Simulation summary

DFT-r2SCAN run on Ca5Ga2As6 in Pbam finished: ε∞ = 10.5, ionic dielectric constant = 7.48, n = 3.23, birefringence = 0.230, below-gap reflectance = 0.278, αel = 56.3 Å³ per formula unit
DFT-HSE06 run on double perovskite RuYbSr2O6 finished: ε∞ = 4.92, n = 2.22, birefringence = 0.011, below-gap reflectance = 0.143, αel = 18.1 Å³ per formula unit
r²SCAN and r²SCAN+rVV10 run on cesium phosphide (CsP7) in #57 finished: ε∞ = 5.73, ionic dielectric constant = 1.90, n = 2.39, birefringence = 0.474, below-gap reflectance = 0.169, αel = 30.5 Å³ per formula unit
DFT-HSE06 run on lanthanum zinc titanium oxide (La2ZnTiO6) in #14 finished: ε∞ = 4.72, n = 2.17, birefringence = 0.029, below-gap reflectance = 0.137, αel = 16.3 Å³ per formula unit
DFT-r2SCAN run on Ga2Zn3CdAg2S8 in #1 finished: ε∞ = 5.74, ionic dielectric constant = 3.02, n = 2.40, birefringence = 0.031, below-gap reflectance = 0.169, αel = 49.7 Å³ per formula unit
DFT-HSE06 run on strontium calcium copper oxide (Sr3CaCu4O8) in #47 finished: ε∞ = 4.95, n = 2.23, birefringence = 0.458, below-gap reflectance = 0.144, αel = 27.8 Å³ per formula unit
DFT-HSE06 run on Fe2B2O5 in #2 finished: ε∞ = 3.22, n = 1.80, birefringence = 0.113, below-gap reflectance = 0.081, αel = 9.26 Å³ per formula unit
r²SCAN and HSE06 run on cobalt manganese sulfide (Co2MnS4) in #227 finished: ε∞ = 9.83, ionic dielectric constant = 0.60, n = 3.14, birefringence = 0.000, below-gap reflectance = 0.267, αel = 20.0 Å³ per formula unit
r²SCAN and r²SCAN+rVV10 run on ErSeI in #59 finished: ε∞ = 5.05, ionic dielectric constant = 5.06, n = 2.25, birefringence = 0.247, below-gap reflectance = 0.147, αel = 14.0 Å³ per formula unit
DFT-r2SCAN run on Zr7O11N2 in #1 finished: ε∞ = 5.54, ionic dielectric constant = 25.6, n = 2.35, birefringence = 0.023, below-gap reflectance = 0.163, αel = 33.8 Å³ per formula unit
DFT-HSE06 run on nickel platinum oxide (NiPtO3) in #148 finished: ε∞ = 6.22, n = 2.49, birefringence = 0.149, below-gap reflectance = 0.183, αel = 8.03 Å³ per formula unit
DFT-HSE06 run on copper magnesium gold oxide (CuMgAuO4) in #74 finished: ε∞ = 4.42, n = 2.10, birefringence = 0.668, below-gap reflectance = 0.126, αel = 11.9 Å³ per formula unit
DFT-HSE06 run on Sr2HfVO6 in C2/m finished: ε∞ = 4.63, n = 2.15, birefringence = 0.067, below-gap reflectance = 0.133, αel = 16.4 Å³ per formula unit
DFT-HSE06 run on zinc hafnium nitride (ZnHfN2) in #141 finished: ε∞ = 7.79, n = 2.79, birefringence = 0.055, below-gap reflectance = 0.223, αel = 7.51 Å³ per formula unit
DFT-HSE06 run on potassium uranium oxide (K4UO5) in #2 finished: ε∞ = 2.90, n = 1.70, birefringence = 0.075, below-gap reflectance = 0.068, αel = 16.6 Å³ per formula unit
r²SCAN and HSE06 run on K2PbCuN6O12 in #69 finished: ε∞ = 2.90, ionic dielectric constant = 7.66, n = 1.70, birefringence = 0.097, below-gap reflectance = 0.068, αel = 27.9 Å³ per formula unit; vs measured: K2PbCuN6O12 (Fm-3): refractive index = 1.8 (at 589 nm)
DFT-HSE06 run on zircon-type ScPO4 finished: ε∞ = 3.34, n = 1.83, birefringence = 0.117, below-gap reflectance = 0.086, αel = 6.58 Å³ per formula unit
r²SCAN and HSE06 run on SrMnPF in P4/nmm finished: ε∞ = 5.93, ionic dielectric constant = 6.13, n = 2.44, birefringence = 0.596, below-gap reflectance = 0.175, αel = 10.9 Å³ per formula unit
r²SCAN and HSE06 run on BaCuSe2O6 in #31 finished: ε∞ = 3.26, ionic dielectric constant = 5.63, n = 1.81, birefringence = 0.049, below-gap reflectance = 0.083, αel = 16.2 Å³ per formula unit
DFT-r2SCAN run on cesium uranium oxide (Cs2U2O7) in #12 finished: ε∞ = 3.71, ionic dielectric constant = 9.03, n = 1.93, birefringence = 0.252, below-gap reflectance = 0.100, αel = 24.8 Å³ per formula unit
r²SCAN+U and HSE06 run on CeB2O4Cl in #2 finished: ε∞ = 3.19, ionic dielectric constant = 7.44, n = 1.79, birefringence = 0.050, below-gap reflectance = 0.080, αel = 10.8 Å³ per formula unit
DFT-r2SCAN run on RbNdO2 in R-3m finished: ε∞ = 3.58, ionic dielectric constant = 13.4, n = 1.89, birefringence = 0.148, below-gap reflectance = 0.095, αel = 8.33 Å³ per formula unit
DFT-HSE06 run on titanium tin oxide (Ti9SnO20) in #12 finished: ε∞ = 5.72, n = 2.39, birefringence = 0.209, below-gap reflectance = 0.168, αel = 46.4 Å³ per formula unit
DFT-HSE06 run on cotunnite-type PbBr2 in Pnma finished: ε∞ = 5.41, n = 2.33, birefringence = 0.101, below-gap reflectance = 0.159, αel = 12.9 Å³ per formula unit; vs measured: refractive index = 2.53 (white light)
DFT-HSE06 run on ZnMn2F6 in P42/mnm finished: ε∞ = 2.29, n = 1.51, birefringence = 0.031, below-gap reflectance = 0.042, αel = 8.14 Å³ per formula unit
DFT-HSE06 run on BeCdSi2As4 in I-4 finished: ε∞ = 10.1, n = 3.18, birefringence = 0.043, below-gap reflectance = 0.272, αel = 30.7 Å³ per formula unit
DFT-HSE06 run on anti-Ruddlesden-Popper Ca4Sb2O in I4/mmm finished: ε∞ = 7.41, n = 2.72, birefringence = 0.084, below-gap reflectance = 0.214, αel = 28.7 Å³ per formula unit
r²SCAN and r²SCAN+rVV10 run on BSe in #164 finished: ε∞ = 6.72, ionic dielectric constant = 0.41, n = 2.59, birefringence = 0.736, below-gap reflectance = 0.196, αel = 5.15 Å³ per formula unit
DFT-HSE06 run on chromium titanium tungsten oxide (CrTiWO6) in #102 finished: ε∞ = 6.43, n = 2.54, birefringence = 0.226, below-gap reflectance = 0.189, αel = 14.7 Å³ per formula unit
DFT-HSE06 run on CuSb6O16S2 in #2 finished: ε∞ = 3.89, n = 1.97, birefringence = 0.091, below-gap reflectance = 0.107, αel = 42.5 Å³ per formula unit
DFT-HSE06 run on Sr2OI2 in Ibam finished: ε∞ = 3.66, n = 1.91, birefringence = 0.024, below-gap reflectance = 0.098, αel = 17.5 Å³ per formula unit
DFT-HSE06 run on Al4P6S18 in #5 finished: ε∞ = 5.45, n = 2.33, birefringence = 0.470, below-gap reflectance = 0.160, αel = 81.8 Å³ per formula unit